First-principles data

With r2SCAN, we obtain for neutral In on the Au site (InAu) in Pd$_2$Au$_3$AgIn$_3$ [P$\bar{6}$2m] (27 atoms per supercell) an average nearest-neighbor outward relaxation at the defect site of 0.028 Å and a maximum displacement of a host atom from its unrelaxed position of 0.115 Å. Calculations on the neutral Ir vacancy (VIr) (site 1 of 4) in Cr$_2$Ir$_9$Ni [P4/mmm] (48 atoms per supercell) with r2SCAN (remark: doubtful) yield an average nearest-neighbor outward relaxation at the defect site of -0.024 Å and a maximum displacement of a host atom from its unrelaxed position of 0.036 Å. Calculations on neutral Cr on the Sr site (CrSr) in SrCrF$_4$ [I4/mcm] (24 atoms per supercell) with HSE06 yield an average nearest-neighbor outward relaxation at the defect site of -0.094 Å and a maximum displacement of a host atom from its unrelaxed position of 0.434 Å. Calculations on the neutral Sn vacancy (VSn) in Cu$_2$ZnSnO$_4$ [C2/m] (32 atoms per supercell) with r2SCAN yield an average nearest-neighbor outward relaxation at the defect site of 0.302 Å and a maximum displacement of a host atom from its unrelaxed position of 0.421 Å. Calculations on the neutral Zn vacancy (VZn) in LaZnSbO [R$\bar{3}$m] (32 atoms per supercell) with r2SCAN yield an average nearest-neighbor outward relaxation at the defect site of -0.125 Å and a maximum displacement of a host atom from its unrelaxed position of 0.212 Å. With r2SCAN, we obtain for a neutral Ga-on-Te antisite in MgGaAlSe3Te [P1] (35-atom cell) an average nearest-neighbor outward relaxation at the defect site of 0.038 Å and a maximum displacement of a host atom from its unrelaxed position of 0.191 Å. Calculations on the neutral Ti vacancy (VTi) (site 1 of 2) in Ti$_4$GaAlN$_2$ [P$\bar{6}$m2] (32 atoms per supercell) with r2SCAN yield an average nearest-neighbor outward relaxation at the defect site of 0.083 Å and a maximum displacement of a host atom from its unrelaxed position of 0.083 Å. With r2SCAN, we obtain for a neutral Zr-on-Si antisite (site 2 of 3) in Zr2PtNi3Si4 [P-4m2] (40-atom cell) an average nearest-neighbor outward relaxation at the defect site of 0.151 Å and a maximum displacement of a host atom from its unrelaxed position of 0.153 Å. With r2SCAN, we obtain for the neutral Cu vacancy (VCu) (site 1 of 3) in PtCu$_6$ [R$\bar{3}$m] (28 atoms per supercell) an average nearest-neighbor outward relaxation at the defect site of -0.047 Å and a maximum displacement of a host atom from its unrelaxed position of 0.204 Å. Calculations on the neutral O vacancy (VO) (2-fold site) in K$_2$WO$_3$S [C2/m] (28 atoms per supercell) with HSE06 yield an average nearest-neighbor outward relaxation at the defect site of 0.301 Å and a maximum displacement of a host atom from its unrelaxed position of 0.304 Å. With r2SCAN, we obtain for the neutral Ge vacancy (VGe) (4-fold site) in LiLaGe$_2$ [Pnma] (32 atoms per supercell) an average nearest-neighbor outward relaxation at the defect site of -0.128 Å and a maximum displacement of a host atom from its unrelaxed position of 0.292 Å. With r2SCAN, we obtain for the neutral In vacancy (VIn) (site 4 of 4) in In$_4$GaAl$_3$P$_8$ [Pm] (32 atoms per supercell) an average nearest-neighbor outward relaxation at the defect site of -0.205 Å and a maximum displacement of a host atom from its unrelaxed position of 0.240 Å. Calculations on the neutral Se vacancy (VSe) (site 4 of 5) in Pb$_2$Se$_5$ [P1] (35 atoms per supercell) with HSE06 yield an average nearest-neighbor outward relaxation at the defect site of 0.468 Å and a maximum displacement of a host atom from its unrelaxed position of 0.644 Å. With HSE06, we obtain for the neutral O vacancy (VO) (site 2 of 5) in Sc$_2$AlNbO$_7$ [Cm] (33 atoms per supercell) (remark: doubtful: a label or description may not fit the structure that was computed) an average nearest-neighbor outward relaxation at the defect site of -0.125 Å. With r2SCAN, we obtain for neutral Sc on the Ge site (ScGe) in ScZn$_2$Ge [P4/mmm] (32 atoms per supercell) an average nearest-neighbor outward relaxation at the defect site of 0.012 Å and a maximum displacement of a host atom from its unrelaxed position of 0.107 Å. Calculations on the neutral Au vacancy (VAu) (site 4 of 5) in Sr$_2$Au$_7$Zn [P$\bar{4}$m2] (30 atoms per supercell) with r2SCAN yield an average nearest-neighbor outward relaxation at the defect site of -0.222 Å and a maximum displacement of a host atom from its unrelaxed position of 0.700 Å. With r2SCAN, we obtain for the neutral Zr vacancy (VZr) in Zr$_2$AuC [P6$_3$/mmc] (32 atoms per supercell) an average nearest-neighbor outward relaxation at the defect site of 0.133 Å and a maximum displacement of a host atom from its unrelaxed position of 0.159 Å. Calculations on the neutral Cu vacancy (VCu) in Pt$_5$Cu$_3$ [R$\bar{3}$m] (32 atoms per supercell) with r2SCAN yield an average nearest-neighbor outward relaxation at the defect site of -0.020 Å and a maximum displacement of a host atom from its unrelaxed position of 0.026 Å. Calculations on a neutral Np vacancy in NpSi2 [C2/c] (24-atom cell) with PBEsol yield an average nearest-neighbor outward relaxation at the defect site of -0.048 Å and a maximum displacement of a host atom from its unrelaxed position of 0.095 Å. Calculations on a neutral Mn vacancy in ScMnFe4 [F-43m] (24-atom cell) with r2SCAN yield an average nearest-neighbor outward relaxation at the defect site of 0.073 Å and a maximum displacement of a host atom from its unrelaxed position of 0.105 Å. With r2SCAN, we obtain for neutral vanadium on the Mg site (site 1 of 3) in Mg$_6$VFeO$_8$ [P4/mmm] (32 atoms per supercell) an average nearest-neighbor outward relaxation at the defect site of 0.045 Å and a maximum displacement of a host atom from its unrelaxed position of 0.049 Å. With r2SCAN, we obtain for the neutral S vacancy (VS) in KMgAgS$_2$ [P2/c] (40 atoms per supercell) an average nearest-neighbor outward relaxation at the defect site of -0.150 Å and a maximum displacement of a host atom from its unrelaxed position of 0.502 Å. With PBEsol, we obtain for the neutral I vacancy (VI) (site 3 of 4) in Cs$_2$HgI$_4$ [P2$_1$] (28 atoms per supercell) an average nearest-neighbor outward relaxation at the defect site of 1.407 Å and a maximum displacement of a host atom from its unrelaxed position of 1.411 Å. Calculations on the neutral Zn vacancy (VZn) (site 3 of 3) in Mg$_3$CdZn$_3$O$_7$ [R3m] (42 atoms per supercell) with r2SCAN yield an average nearest-neighbor outward relaxation at the defect site of 0.241 Å and a maximum displacement of a host atom from its unrelaxed position of 0.264 Å. Calculations on neutral Al on the Pt site (AlPt) (next to 8 Pt and 4 Ta) in TaPt$_6$Al [P4/mmm] (32 atoms per supercell) with r2SCAN yield an average nearest-neighbor outward relaxation at the defect site of -0.021 Å and a maximum displacement of a host atom from its unrelaxed position of 0.081 Å. With r2SCAN, we obtain for the neutral Zn vacancy (VZn) (site 5 of 5) in CdZn$_5$SSe$_5$ [Cm] (36 atoms per supercell) an average nearest-neighbor outward relaxation at the defect site of -0.050 Å and a maximum displacement of a host atom from its unrelaxed position of 0.091 Å. With r2SCAN, we obtain for the neutral Y vacancy (VY) (next to 2 As, 1 Ga and 3 Se) in Y$_6$GaAs$_2$Se$_3$ [C2/m] (36 atoms per supercell) an average nearest-neighbor outward relaxation at the defect site of 0.015 Å and a maximum displacement of a host atom from its unrelaxed position of 0.088 Å. Calculations on the neutral Ir vacancy (Vac$_\text{Ir}$) in V$_6$IrAl [Pm$\bar{3}$] (32 atoms per supercell) with r2SCAN yield an average nearest-neighbor outward relaxation at the defect site of 0.004 Å and a maximum displacement of a host atom from its unrelaxed position of 0.027 Å. With r2SCAN, we obtain for neutral Cu on the Al site (CuAl) (next to 8 Al and 4 W) in W$_2$RuCuAl$_4$ [Pmm2] (32 atoms per supercell) an average nearest-neighbor outward relaxation at the defect site of -0.022 Å and a maximum displacement of a host atom from its unrelaxed position of 0.076 Å. Calculations on the neutral S vacancy (VS) (site 3 of 5) in Ti$_2$Pt$_3$S$_5$Se$_5$ [P3m1] (45 atoms per supercell) with r²SCAN+D3(BJ) yield an average nearest-neighbor outward relaxation at the defect site of -0.040 Å and a maximum displacement of a host atom from its unrelaxed position of 0.122 Å. With r2SCAN, we obtain for neutral Pd on the Zn site (PdZn) (site 3 of 3) in La$_2$PdZn$_4$Ga$_3$ [P$\bar{4}$m2] (30 atoms per supercell) an average nearest-neighbor outward relaxation at the defect site of 0.105 Å and a maximum displacement of a host atom from its unrelaxed position of 0.281 Å. With r2SCAN, we obtain for the neutral Pt vacancy (VPt) in LaPtAs [P6$_3$/mmc] (24 atoms per supercell) an average nearest-neighbor outward relaxation at the defect site of -0.075 Å and a maximum displacement of a host atom from its unrelaxed position of 0.075 Å.